Computed values

MgAl2Te4 [R-3m]
functional: HSE06 hybrid DFT
theoretical layer band gap: 1.58 eV

C22H24O16Sm2 [P-1]
functional: r2SCAN+rVV10
remark: 4f levels left out
theoretical layer band gap: 3.97 eV

Mg2SeBr2 [R-3m]
functional: r2SCAN+rVV10
theoretical layer band gap: 3.80 eV
theoretical layer least direct gap: 4.28 eV

LiPH2Se2 [C2/m]
functional: HSE06 hybrid DFT
theoretical layer band gap: 3.28 eV

C4H5LiO2 [C2/c]
functional: r2SCAN+rVV10
theoretical layer band gap: 4.25 eV
theoretical layer least direct gap: 4.31 eV

Bi2Se3 (dibismuth triselenide) [R-3m]
functional: HSE06 hybrid DFT
theoretical layer band gap: 1.44 eV

BaSb2F12 [P-1]
functional: HSE06 hybrid DFT
theoretical layer band gap: 7.67 eV

Sr2Bi2S5 [P-3m1]
functional: HSE06 hybrid DFT
theoretical layer band gap: 2.24 eV

Sr2CuO2Br2 [I4/mmm]
functional: HSE06 hybrid DFT
theoretical layer band gap: 2.71 eV

Zr3SbSe8 [R-3m]
functional: r2SCAN+rVV10
theoretical layer band gap: 0.00 eV

MoTe2 (molybdenum(IV) telluride) [C2/m]
functional: r2SCAN+rVV10
theoretical layer band gap: 0.00 eV

YSI [Pmmn]
functional: HSE06 hybrid DFT
theoretical layer band gap: 3.77 eV

RhAsS4 [C2/m]
functional: HSE06 hybrid DFT
theoretical layer band gap: 1.78 eV

CaZn2Cl6 [C2/m]
functional: r2SCAN+rVV10
theoretical layer band gap: 4.83 eV
theoretical layer least direct gap: 4.87 eV

C6H6BrCuNO4 [P21/c]
functional: HSE06 hybrid DFT
theoretical layer band gap: 3.40 eV

MnP2S6 [C2]
functional: HSE06 hybrid DFT
theoretical layer band gap: 1.13 eV

ZrP2Se6 [R3]
functional: HSE06 hybrid DFT
theoretical layer band gap: 2.53 eV

BiSbAs2 [R3m]
functional: r2SCAN+rVV10
theoretical layer band gap: 0.07 eV
theoretical layer least direct gap: 0.52 eV

AuInTe2 [Pccm]
functional: HSE06 hybrid DFT
theoretical layer band gap: 2.38 eV

Nb(S2)(P2S6) [Cmce]
functional: r2SCAN+rVV10
theoretical layer band gap: 1.66 eV
theoretical layer least direct gap: 1.71 eV

AuAsSe [Cm]
functional: r2SCAN+rVV10
theoretical layer band gap: 0.88 eV
theoretical layer least direct gap: 1.34 eV
theoretical layer band gap with spin-orbit coupling: 0.68 eV

As2Te2Se [R-3m]
functional: HSE06 hybrid DFT
theoretical layer band gap: 1.20 eV

GaCrSe3 [Cmc21]
functional: HSE06 hybrid DFT
theoretical layer band gap: 1.73 eV

C8H6Br2CdN4 [Cmcm]
functional: HSE06 hybrid DFT
theoretical layer band gap: 1.51 eV

AuSbSe [Pc]
functional: HSE06 hybrid DFT
theoretical layer band gap: 1.86 eV

EuIF [P4/nmm]
functional: r2SCAN+rVV10
theoretical layer band gap: 1.40 eV
theoretical layer least direct gap within one spin: 1.45 eV
theoretical layer band gap with spin-orbit coupling: 1.14 eV

K2Sn(SH)6 [R-3]
functional: HSE06 hybrid DFT
theoretical layer band gap: 3.80 eV

Tl2GeO3 [Cmc21]
functional: HSE06 hybrid DFT
theoretical layer band gap: 3.61 eV

TaAsO4 [C2/m]
functional: HSE06 hybrid DFT
theoretical layer band gap: 5.01 eV

RaPbF4 [P4/nmm]
functional: HSE06 hybrid DFT
theoretical layer band gap: 5.37 eV

Pb15TiO17 [Pmm2]
functional: HSE06 hybrid DFT
theoretical layer band gap: 3.59 eV

RbReO2F4 [P-421m]
functional: HSE06 hybrid DFT
theoretical layer band gap: 5.07 eV